[HSE06 on r2SCAN geometries] amorphous multicomponent oxide with In, Ga and Zn cations in a mole ratio of 1:1:4, Zn atom (bonded to 4 O; 3.20 Å from the defect) at an O vacancy (charge +2; the missing O was bonded to 2 In, 1 Ga and 1 Zn; nearest metals In at 1.9 Å, Zn at 2.0 Å, Ga at 2.4 Å, In at 2.6 Å and Zn at 3.2 Å) (remark: such values missed their lab check; a learned potential made the glass): ⁶⁷Zn quadrupolar coupling constant C_Q = 31.5 MHz
[HSE06 (relaxed in HSE06)] oxygen interstitial (O_i) in a-In-Ga-Zn-O with In:Ga:Zn = 2:1:2, site with a peroxide configuration at q = 0, O–Zn = 1.95 Å and O–In = 2.14 Å on one O, O–In = 2.17 and 2.34 Å on the other (remark: a learned potential made the glass; not checked against measurements, and a related check on crystals missed; the RPA puts such levels lower in energy; one site in one model): transition level ε(0/2−) measured down from the CBM = 0.58 eV
[RPBE//r2SCAN+rVV10] bare Mo(110) slab, reaction SiH2(NEt2)2 → C8H21N2Si* + H* (by C-H scission; SiH2(NEt2)2 = bis(diethylamino)silane), 1.12 nm² supercell (remark: not checked against measurements): ΔE_rxn (separated reactants → adsorbed products) = -1.42 eV
[r2SCAN] monoclinic HfO2 (P21/c), C on O's site next to N on O's site, charge +2, at a 3-fold site of O, C1 symmetry, atom: the defect's C, with 1 N and 2 Hf as neighbours: Einstein frequency along the stiffest axis (all other atoms fixed) = 1284 cm⁻¹, second-highest vibrational wavenumber from the single-atom partial Hessian (all other atoms frozen) = 526 cm⁻¹, lowest principal Einstein frequency of the atom with the rest of the lattice held fixed = 369 cm⁻¹
[r2SCAN molecular dynamics] AsGa (F-43m, no. 216), struck As lattice atom, T = 0 K, 144 atoms, CN = 4 (Ga), initial velocity along [-0.2 -1 -0.57], 29° off the PKA→bonded neighbor vector, impact parameter b = 1.2 Å to Ga 2.1 Å ahead (remark: not checked against measurements): total formation energy of the relaxed defects left by a recoil of 22.6 eV = 2.65 eV, total formation energy of the relaxed defects left by a recoil of 24.8 eV = 5.30 eV
[LDA] wurtzite-type GaN with calcium substituted on 4.17% and silicon on 4.17% of the cation sites, stress-free, one Ga44Ca2Si2N48 SQS, homogeneous ferroelectric reversal along the path through the layered-hexagonal nonpolar reference (remark: the same calculation in r2SCAN+rVV10 missed its lab check; real films switch at far lower fields): theoretical intrinsic coercivity from the steepest slope of the polarization-reversal path, forward = 42.6 MV/cm, ideal coercive field from the steepest point of the switching energy profile, backward = 42.7 MV/cm
[r2SCAN+rVV10] monoclinic (P21/c) HfO2 with Sm on 12.5% of the cation sites and compensating vacancies on 3.12% of the O sites, stress-free, one quasi-random Hf28Sm4O62 cell: direction-averaged clamped-strain static permittivity = 17.5, lowest principal static dielectric constant at constant strain = 15.0, intermediate principal low-frequency dielectric constant at constant strain, ionic plus electronic = 18.0, highest principal static relative permittivity at constant strain = 19.4
[r2SCAN] amorphous form of InGaZnO4, Ga atom (bonded to 4 O; 2.62 Å from the defect) at interstitial H (charge -1; as a hydroxyl; nearest metals Zn at 2.4 Å, Ga at 2.6 Å, In at 2.6 Å, In at 2.9 Å and Zn at 3.2 Å) (remark: not checked against measurements; a learned potential made the glass; it may ionize in a larger cell; metals trap two of the electrons, and in HSE06 such forms are almost never as stable as charge +1; includes a lasting rearrangement of the glass; without the cell's charged background, about 0.2 eV higher per unit of positive charge; with the core hole its sign may differ): initial-state contribution to the Ga 1s binding energy shift from the average over Ga atoms in the defect-free film = -0.44 eV, ΔE_B(Ga 1s, initial state) with respect to the same site in the defect-free cell = -0.50 eV
[HISS] diamond-cubic Ge (Fd-3m), Bi on Ge's site next to a vacancy of Ge, net spin 1 μB at charge 0 and 2 μB at charge -1 (remark: the spin is unsure): generalized coordinate change ΔQ, charge states 0/-1 = 3.06 amu^½ Å, maximum ionic displacement between the 0 and -1 charge states = 0.17 angstrom
[HSE06] α-quartz GeO2, vacant Ge site (Va_Ge), defect charge -1, electron spin 1/2, point symmetry ~C1 (remark: this charge is never the stable one): combined contribution of all germanium atoms to the net spin magnetisation = -0.01 electrons, combined contribution of all oxygen atoms to the net spin magnetisation = 1.01 electrons
[HSE06] O-vacancy defect in a-In-Ga-Zn-O of metal composition In:Ga:Zn = 5:1:3 (atomic), N = 168 atoms, sample 5 (remark: a learned potential made the glass; not checked against measurements; the RPA puts such levels lower in energy; corrected for the glass's own relaxation): depth of the thermodynamic transition level ε(+2/0) below the CBM, using the most stable site for each charge = -0.34 eV
[PBEsol ΔSCF on r2SCAN+rVV10 geometries] low-cristobalite SiO2 (101) facet terminated by single silanols at 4.9/nm², Hf atom (in Cl3H2HfO3Si; bonded to 3 O, and to 2 O of the surface) of the adsorbed product of the step Hf-O-H* + SiCl4 → Hf-O-SiCl3* + HCl (earlier: HfCl4 binds at O-H and loses Cl as HCl, then H2O replaces the grafted group's Cl with OH, releasing HCl (three times)), surface coverage 0.61 nm⁻² (remark: not checked against measurements; the product may have lower forms; less sure for a transition metal in a compound): ΔE_B(Hf 4f7/2) relative to Hf bound to 4 Cl in HfCl4(g) = -1.28 eV